- alpha-quartz GeO2 (P3121), Al on Ge's site next to Hf on Ge's site, charge 0, spin 1/2, about C1 symmetry, nucleus: Al with 4 O at 1.71 to 1.81 Å, part of the defect, 1.81 Å from the atom with the most spin: HSE06 hybrid DFT (remark: HSE06, which gave the structure, may spread the hole too far; the isotropic part lacks core polarization) isotropic hyperfine parameter a for ²⁷Al -29.4 MHz, ²⁷Al dipolar hyperfine coupling b (A$_∥$ = a$_{iso}$ + 2b) 0.73 MHz
- α-Al$_2$O$_3$ (R$\bar{3}$c), pair made of a chlorine dopant on an oxygen site and a carbon dopant on an oxygen site ($\mathrm{Cl_{O}}$–$\mathrm{C_{O}}$), charge 0, spin 1/2, about C1 symmetry, nucleus: Al with 5 O at 1.86 to 2.08 Å and 1 C at 1.90 Å, 1.9 Å from the atom with the most spin: r2SCAN on HSE06 geometries (remark: the isotropic part lacks core polarization) isotropic hyperfine parameter a for ²⁷Al -21.1 MHz, ²⁷Al dipolar hyperfine coupling b (A$_∥$ = a$_{iso}$ + 2b) 3.60 MHz
- w-AlN, pair made of a carbon dopant on a nitrogen site and a beryllium dopant on an aluminum site ($\mathrm{C_{N}}$–$\mathrm{Be_{Al}}$), charge +1, spin 1/2, about Cs symmetry, nucleus: Al with 4 N at 1.87 to 2.02 Å, 3.0 Å from the atom with the most spin, mean of 2 alike: DD-PBE0 on HSE06 geometries (remark: this charge is never the stable one; the isotropic part lacks core polarization) isotropic hyperfine parameter a for ²⁷Al 31.7 MHz, ²⁷Al dipolar hyperfine coupling b (A$_∥$ = a$_{iso}$ + 2b) 3.82 MHz
- HfO2 (Pca21), Al on Hf's site next to N on O's site, charge +3, spin 1/2, on the O site with 3 Hf at a mean 2.10 Å, about C1 symmetry, nucleus: Al with 4 O at 1.79 to 1.89 Å, 1 N at 1.95 Å and 2 Hf at 2.89 to 2.91 Å, part of the defect, 1.95 Å from the atom with the most spin: PBEsol on HSE06 geometries (remark: the electron may be partly the host's own; the isotropic part lacks core polarization) isotropic hyperfine parameter a for ²⁷Al 37.9 MHz, ²⁷Al dipolar hyperfine coupling b (A$_∥$ = a$_{iso}$ + 2b) 5.16 MHz
- rutile SnO2 (P42/mnm), Al on Sn's site next to Al on Sn's site, charge 0, spin 1, about C1 symmetry, nucleus: Al with 6 O at 1.87 to 2.17 Å, part of the defect, 2.17 Å from the atom with the most spin: HSE06 hybrid DFT (remark: the isotropic part lacks core polarization) isotropic hyperfine parameter a for ²⁷Al -5.51 MHz, ²⁷Al dipolar hyperfine coupling b (A$_∥$ = a$_{iso}$ + 2b) 0.51 MHz